Computed values

| crystal | case | theory | remark | result |
|---|---|---|---|---|
| Gd-substituted wurtzite Ga₀.₇₅Sc₀.₂₅N (16.7% cation-site substitution) | no applied stress, one quasirandom Ga₂₈Sc₁₂Gd₈N₄₈ supercell, single-domain homogeneous reversal by way of the h-BN-type structure | PBEsol | not checked against measurements | ferroelectric switching barrier 158.3 meV per formula unit; ΔE between final and initial polarization states, E_final − E_initial, with dopants kept on their original sites -4.5 meV per formula unit |
| polar orthorhombic (Pca21) Hf₀.₅Zr₀.₅O₂ with Mg on 3.12% of the cation sites and compensating vacancies on 1.56% of the O sites | Zr₁₆Hf₁₅MgO₆₃ SQS (one configuration), (111) film strained biaxially by -1%, collective polarization reversal with role reversal of polar and spacer layers | r2SCAN | not checked against measurements | ferroelectric switching barrier 54.2 meV per formula unit; ΔE between final and initial polarization states, E_final − E_initial, with dopants kept on their original sites 21.1 meV per formula unit; Ps = ΔP/2 along the c axis 50.0 μC/cm² |